When Ac2ZnHg intermetallic (Fm-3m, no. 225) is calculated with r²SCAN, the crystal density is 9.514 g cm⁻³, the mean nearest-neighbour (NN) spacing is 3.443 Å, the lattice parameter along the a axis is 7.951 Å and the mean Hg-site bond distance (CN = 8) is 3.443 Å.

When the hafnium zirconium nitride HfZrN2 (R-3m, no. 166) is calculated with GGA-PBEsol, the crystal density is 10.66 g cm⁻³ and the mean nearest-neighbour (NN) spacing is 2.248 Å.

When the tin chloride SnCl2 (P-3m1, no. 164) is calculated with rVV10, the crystal density is 3.515 g cm⁻³, the mean nearest-neighbour (NN) spacing is 2.898 Å, the lattice parameter along the a axis is 4.289 Å, the c-axis length is 5.624 Å and the mean Sn-site bond distance (CN = 6) is 2.898 Å. Measurements on SnCl2 (orthorhombic, Pnma) find a density of 3.95 g/cm³ (298 K).

When the lanthanum gallium nitride La3GaN4 (Pm-3m, no. 221) is calculated with GGA-PBEsol, the crystal density is 6.764 g cm⁻³, the mean nearest-neighbour (NN) spacing is 2.553 Å, the lattice parameter along the a axis is 5.107 Å and the mean La-site bond distance (CN = 6) is 2.553 Å.

We ran GGA-PBE on ReSTe (F-43m) (+1.5% biaxial strain in the (001) plane) and found that its crystal density is 8.561 g cm⁻³, its mean nearest-neighbour (NN) spacing is 2.507 Å, its shortest center-to-vertex distance in the Te coordination polyhedron is 2.829 Å, its maximum distance from Te to its first-shell neighbors is 2.852 Å and its strain along the (001) plane normal is -1.305 %.

When Cd3ZnO4 (Imm2) is calculated with GGA-PBE, the crystal density is 6.444 g cm⁻³, the mean nearest-neighbour (NN) spacing is 2.179 Å, the lattice parameter along the a axis is 3.817 Å, the lattice parameter b is 9.518 Å, the c-axis length is 6.619 Å and the mean Cd-site bond distance (CN = 5) is 2.312 Å.

We ran GGA-PBEsol on CoAgAl2 intermetallic (P4/mmm, no. 123) (alternating spin-up and spin-down (001) planes) and found that its crystal density is 6.736 g cm⁻³ and its mean nearest-neighbour (NN) spacing is 2.540 Å.

When the gallium aluminum antimonide Ga5AlSb6 (Cm, no. 8) is calculated with GGA-PBE, the crystal density is 5.090 g cm⁻³, the mean nearest-neighbour (NN) spacing is 2.689 Å, the lattice parameter along the a axis is 16.32 Å, the lattice parameter b is 4.391 Å, the c-axis length is 10.47 Å and the β (conventional cell) is 105.9 °.